A Cu_In center in bixbyite diindium trioxide (charge -1, spin 1/2, on the In site with 6 O at a mean 2.19 Å, about C2 symmetry, nucleus: In with 6 O at 2.15 to 2.23 Å, 3.29 Å from the atom with the most spin, mean of 2 alike) was studied in hybrid DFT (HSE06) (remark: the isotropic part lacks core polarization), where its indium-115 isotropic HFC constant equals -27.9 MHz and its axial component of the ¹¹⁵In hyperfine tensor, (A∥ − a_iso)/2 equals 0.46 MHz.
Within hybrid DFT (HSE06), an Os_Ga center in monoclinic indium gallium zinc oxide (InGaZnO₄) [P2/m] (Ga and Zn ordered in rows, charge +2, spin 1/2, about Cs symmetry, nucleus: In with 6 O at 2.13 to 2.26 Å, 3.68 Å from the atom with the most spin, mean of 2 alike) (remark: the isotropic part lacks core polarization) is found to have an indium-115 isotropic HFC constant of 16.9 MHz and an axial component of the ¹¹⁵In hyperfine tensor, (A∥ − a_iso)/2 of 2.77 MHz.